DFT results

r2SCAN+rVV10 with HSE06 band edges predicts that the cubic GaAs(110)/tetragonal GeO₂(110) heterojunction has a valence offset (film less substrate) of 2.60 eV and a conduction offset (film less substrate) of 0.156 eV.
r2SCAN predicts that intermetallic Mn₂VAl [#225] has a bulk modulus of 106 GPa.
r2SCAN+rVV10 with HSE06 band edges gives the cubic BaO(100)/tetragonal TeO₂(100) heterojunction a valence offset (film less substrate) of 0.877 eV and a conduction offset (film less substrate) of -0.0219 eV.
r2SCAN predicts that B8 C4 Nb3 Ti1 V8 [#65] has an energy above competing phases of 43 meV/atom and a states at Fermi level of 0.50 per eV per atom.